oxygen interstitial (O_i) in amorphous Ga-Zn oxide with Ga:Zn = 5:1, at the position where it settles into a peroxide moiety at charge 0, one O bridging Ga atoms at 1.94 and 2.03 Å, the other bridging Ga atoms at 1.91 and 2.08 Å by HSE (remark: a learned potential made the glass; not checked against measurements, and a related check on crystals missed; a single hole may be bound too weakly; one site in one model; a lower form of another sort isn't counted) → trap level Et − Ev (-/2-) 0.92 eV
adsorbed Co monomer on a pseudomorphic Ru double layer on Rh(111) by transition-state theory on r2SCAN+rVV10 with PBEsol's prefactor (remark: not checked against measurements; the slab's magnetism may be an artefact; the added element's arrangement is assumed) → hopping rate per path in the easiest direction at 25 °C 1.3e+09 s⁻¹, hopping rate per path in the easiest direction at 100 °C 6.3e+09 s⁻¹, hopping rate per path in the easiest direction at 250 °C 3.8e+10 s⁻¹, hopping rate per path in the easiest direction at 400 °C 1e+11 s⁻¹
α-Al2O3 [R-3c], complex formed by a F-on-O substitution and a Mg-on-Al substitution, charge -1, spin 1/2, about C1 symmetry, nucleus: Al with 5 O at 1.83 to 2.00 Å, 2.69 Å from the atom with the most spin by HSE (remark: this charge is never the stable one) → ²⁷Al nuclear quadrupole coupling constant (NQCC) -3.89 MHz, asymmetry parameter of the electric-field-gradient (EFG) tensor 0.17, integrated spin magnetization in the atom's Voronoi volume 0.095 electrons, site-projected net spin of s character (PAW sphere) 0.022 electrons, atomic p spin population ρp (PAW sphere) 0.021 electrons, d contribution to the site's PAW-sphere spin magnetisation 0.008 electrons
a 6-atom Re cluster on monolayer MoTe2, unreacted with the surface by r2SCAN+rVV10 (remark: this method missed its lab check; rests on an intact structure that is metastable against reacting with the surface) → total energy difference, heaped or upright configuration minus flat-lying configuration -3.47 eV
aqueous ionization of [La(C3H2O4)(H2O)8]⁺ to [La(C3H2O4)(OH)(H2O)6] and H⁺ accompanied by H2O loss, ligand, in any protonation state: malonate by ωB97M-V/SMD//B3LYP-D4 with 12 explicit outer waters (remark: this method missed its lab check; the method's mean absolute error on like measurements is 1.6 log units) → −log Ka at 25 °C 12.6, standard reaction Gibbs energy at 25 °C 71.7 kJ mol⁻¹
tetragonal W2N [I4_1/amd], free-standing (101) nanofilm (thickness 1.13 nm), 18 atomic planes, top and bottom surfaces W-terminated, each truncated 0.94 Å outside the adjacent N/W plane, at 300 K with current in the [1-1-1] direction by r²SCAN (remark: not checked against measurements; magnetic here, unlike the bulk, perhaps spuriously; functionals differ widely on its moments) → Sharvin conductance per width GSh/W at a Fermi-level offset of -0.2 eV 5.56 G₀/nm, Sharvin conductance per width GSh/W at a Fermi-level offset of -0.1 eV 6.06 G₀/nm, Sharvin conductance per width GSh/W at a Fermi-level offset of +0.1 eV 5.54 G₀/nm, Sharvin conductance per width GSh/W at a Fermi-level offset of +0.2 eV 5.49 G₀/nm
reaction HfH(cyclo[CCHCHCHCH])* → HfH* + cyclo[CCHCHCHCH]* on Hf/N-terminated HfN(100) by r2SCAN+rVV10//rev-vdW-DF2 (remark: this method puts whole depositions too far uphill) → reaction energy E_rxn, non-interacting separate adsorbates 1.73 eV
orthorhombic ZnMgO2 [Pmc2_1], Pd-on-Zn substitution, alloy with an ordered atomic arrangement by r²SCAN (remark: the spin is unsure) → number of unpaired electrons per defect of charge +2 2, number of unpaired electrons per defect of charge +1 3, number of unpaired electrons per defect of charge 0 2, number of unpaired electrons per defect of charge -1 1, local magnetic moment on the Pd atom in charge state +2, within its PAW sphere 0.92 μ_B, local magnetic moment on the Pd atom in charge state +1, within its PAW sphere 1.58 μ_B
gas-phase ScCl3···SiF4 adduct formed prior to ligand exchange to ScCl2F and SiClF3, total electron spin 0 by ωB97X-D3(BJ) → r(Si–Cl) for the bond made in the reaction 3.45 Å, MBO of the Si–Cl bond that forms in the reaction 0.05
gaseous ZnCp, name: (cyclopentadienyl)zinc by G0W0@ωB97X-D3(BJ)//ωB97X-D3(BJ) (remark: not checked against measurements) → EB of occupied level 7 (numbered from the HOMO, degenerate levels grouped) 16.4 eV, EB of occupied level 8 (numbered from the HOMO, degenerate levels grouped) 16.7 eV, EB of occupied level 9 (numbered from the HOMO, degenerate levels grouped) 17.7 eV, EB of occupied level 10 (numbered from the HOMO, degenerate levels grouped) 18.0 eV, EB of occupied level 11 (numbered from the HOMO, degenerate levels grouped) 22.5 eV, EB of occupied level 12 (numbered from the HOMO, degenerate levels grouped) 27.0 eV
m-HfO2, complex formed by a La-on-Hf substitution and a W-on-Hf substitution, charge +1, atom: W with 7 O at 1.86 to 2.24 Å, part of the defect by r2SCAN ΔSCF (remark: such values missed their lab check, which had only other elements) → W 4f XPS chemical shift vs. W on the Hf site (q = +2) -0.34 eV, initial-state contribution to the W 4f core-level shift relative to substitutional W on the Hf site in charge state +2 -0.38 eV, final-state screening term in ΔEB(W 4f) relative to W_Hf(q = +2) 0.04 eV
(2×2)-O/Ru(0001) (0.25 ML, hcp hollow), N atom (bonded to O and Co) of intact adsorbed Co(CO)3(NO), θ = 0.99 nm⁻² by RPBE ΔSCF on r2SCAN+rVV10 geometries (remark: not checked against measurements) → N 1s BE shift (adsorbate-free surface WF added, ref. N bound to O and Co in Co(CO)3(NO) gas) -2.99 eV